First-principles data

Within DFT (r2SCAN), Zn2SnO4 (P4122) with 12.5% Ga substitution for Zn (3.1×10²¹ cm⁻³) (neutral dopant in a periodic supercell, site coordinated by 6 O, undoped r2SCAN lattice parameters, site symmetry 2, without SOC) (remark: not checked against measurements; another form is close in energy, and other methods may prefer it) is found to have an EF relative to the CB edge (undoped host, equal number of excess electrons, jellium countercharge) of 1.935 eV.

Within PBEsol on r2SCAN geometries, an Ir-for-Ti substitution in TiN (Fm-3m, No. 225) (remark: not checked against measurements) is found to have a solution energy of Ir relative to bulk Ir and bulk Ti of 6.64 eV.

Within hybrid DFT (HSE06), an oxygen divacancy in theta-Al2O3 (charge -1, spin 1/2, on the O site with 3 Al at a mean 1.83 Å and the O site with 3 Al at a mean 1.79 Å, about C1 symmetry, nucleus: O with 4 Al at 1.84 to 2.00 Å, 4.42 Å from the atom with the most spin) is found to have an isotropic ¹⁷O hyperfine constant A_iso of -42.8 MHz, a ¹⁷O anisotropic HFCC A_aniso (A∥ = A_iso + 2A_aniso) of -3.35 MHz, a ¹⁷O quadrupolar coupling constant CQ of -0.55 MHz, an EFG asymmetry parameter η of 0.19, a net spin within the atom's Voronoi cell of 0.028 electrons and a PAW-sphere s spin population of the atom of 0.005 electrons.

A La-for-Hf substitution adjacent to a Ti-for-Hf substitution in ordered Hf0.5Zr0.5O2 (Pc, No. 7) (spin-1/2 center of approximate C1 symmetry in the 0 charge state, polar o-phase, Hf and Zr ordered on alternate (001) planes) was studied in hybrid DFT (HSE06) (remark: a lower, rearranged state exists), where its net spin magnetization summed over all Hf sites equals -0.01 electrons, its net spin magnetization summed over all La sites equals 0.01 electrons, its net spin magnetization summed over all O sites equals 1.05 electrons, its net spin magnetization summed over all Ti sites equals -0.04 electrons and its net spin magnetization summed over all Zr sites equals -0.01 electrons.

Within r2SCAN+rVV10, the reaction Pb* + PMe3(g) → Pb(PMe3)* at a top Pb atom (originally bonded to 7 F) on (111) surface of β-PbF2 (A = 1.35 nm² per surface cell) (remark: not checked against measurements) is found to have an energy change on ligand uptake of -0.69 eV.

Within PBEsol ΔSCF on r2SCAN+rVV10 geometries, a Cl atom (in Cl3Mo; bonded to Mo) of reacted MoCl5 (split into Cl3Mo (on Si and Ti) and 2 × Cl (on Ti)) on bare C54-TiSi2(001) (coverage 0.64 per nm²) (remark: not checked against measurements; the thin slab distorts; the surface is metastable, as it has a lower form; may be in another magnetic state; other products may be lower) is found to have a BE(Cl 2p3/2) + Φ(adsorbate-free surface) − BE(Cl 2p3/2, Cl bonded to H in HCl gas) of -6.04 eV.

the reaction AlH(CH3)2* → Al(CH3)2* + H* on Al-terminated RuAl(100) precovered with 1.9 chd per nm² (1.61 nm² cell, chd: 1,3-cyclohexadiene) was studied in RPBE//rev-vdW-DF2 (remark: this method puts whole depositions too far uphill; the program warned about an electronic state), where its ΔrE for separately adsorbed species equals 0.77 eV.

WF6* → WF5* + F* on tetragonal WSi2(112), Si-terminated, 4.8 CH3 nm⁻² precoverage (lateral cell area: 1.24 nm²) was studied in harmonic transition-state theory on RPBE//rev-vdW-DF2 (remark: the layer rearranges into a higher form than its reference, and a lower one may exist; DFT didn't follow the whole path; may be too fast, as any rise to the separated fragments isn't counted), where its log10(k1/s⁻¹), forward step, T = 200 °C equals -15.9, its log10(k1/s⁻¹), forward step, T = 300 °C equals -11.0, its log10(k1/s⁻¹), forward step, T = 400 °C equals -7.5 and its common logarithm of the reaction probability per surface collision from the gas phase at 300 °C, layer blocking not included equals -26.3.

dissociative electron capture by gaseous SiF3(OAc) to form the SiF3⁻ anion and neutral OAc was studied in CCSD(T)//ωB97X-D3(BJ) (remark: not checked against measurements), where its 0 K thermochemical threshold energy equals 3.11 eV.

a bilayer of BiTeCl (Cl-Bi-Te from the bottom) on BiTeCl (Te-Bi-Cl from the bottom) in AbC BcA stacking (stacking notation starts at the bottom, capitals mark anions) was studied in r2SCAN+rVV10 (remark: not checked against measurements), where its E_VBM relative to the top-surface vacuum level, at k = Γ + 0.20(K − Γ) equals -6.095 eV, its fraction of the VBM probability density in layer 1 from the bottom equals 50 %, its fraction of the VBM probability density in layer 2 from the bottom equals 50 %, its vacuum-aligned CBM at the Gamma point (top-side vacuum reference) equals -4.048 eV, its projected weight of the lowest-energy conduction band state on layer 1 from the bottom equals 50 % and its projected weight of the lowest-energy conduction band state on layer 2 from the bottom equals 50 %.

Within r2SCAN with semicore states, a Zn atom (bonded to 4 O at 1.90 to 2.03 Å) (the higher in coupling of 2 such) in amorphous GaZnO_x (Ga/Zn = 1/5) (quenched structure 4, no defects) (remark: such values missed their lab check; a learned potential made the glass) is found to have a ⁶⁷Zn quadrupole coupling C_Q (eQV_zz/h) of 17.9 MHz.

Within rev-vdW-DF2//r2SCAN+rVV10, the reaction ZrI3* + F* + HI(g) → ZrI4* + HF(g) at a top Zr atom (originally bonded to 6 F) on β-ZrF4(-111) (1.80 nm² cell) (remark: not checked against measurements) is found to have an energy change on ligand uptake of 1.01 eV.

diffusion of the interstitial N along the coincidence interface of C54 TiSi2(001) with N-terminated wurtzite AlN(000-1) (coincidence cell of 4:9 surface cells, in-plane misorientation 0.1°, AlN slab strained by 2.5% and 1.9%, a axis shortest and c axis longest) was studied in RPBE (remark: the same calculation in r2SCAN missed its lab check; an idealized interface), where its migration barrier Em, [110] direction equals 1.53 eV, its migration energy barrier for the in-plane direction perpendicular to [110] equals 1.53 eV, its lowest-direction migration energy relative to bulk equals 0.71 eV and its migration barrier in the easiest direction minus the bulk's, plus the segregation energy equals -1.28 eV.

The band of the O-H stretch of hydrogen-bonded OH bonded to Si (one mode per cell) at the reacting site before the step O-MoCl4* + BEt3 → O-MoEtCl3* + BEt2Cl (earlier: MoCl5 binds at O-H and loses Cl as HCl) on α-cristobalite SiO2(101) surface with 4.9 single silanol groups per nm² (A_cell = 1.6 nm²) was studied in rev-vdW-DF2, where its mean bond distance of the stretching bonds equals 0.981 Å.

Mo segregated to the coincidence interface between Cu(111) and N-terminated wurtzite AlN(000-1) (0.72 nm² of interface per solute atom, surface cell ratio 13:9, relative rotation 13.9°, residual AlN strain -2.2% / -2.2%) was studied in DFT (r2SCAN) (remark: not checked against measurements; an idealized interface, with no sites tried inside the AlN; the cell's two interfaces act on each other across the thin layer), where its E_seg at the most favorable segregation site, relative to a substitutional site in bulk Cu (negative if bound) equals -0.96 eV.

Within LC-ωPBE-D3(BJ)/SMD//B3LYP-D4 with no outer waters, the aqueous equilibrium [Ce(H2O)9]⁴⁺ + C2H4O7P2⁴⁻ ⇌ [Ce(C2H5O7P2)(OH)(H2O)4] + 4 H2O (ligand, in any protonation state: 1-hydroxyethane-1,1-diphosphonate) (remark: the same calculation in ωB97M-V/SMD missed its lab check; the method's mean absolute error on like measurements is 10.4 log units) is found to have a log10 of the stability constant at 25 °C of 64.2.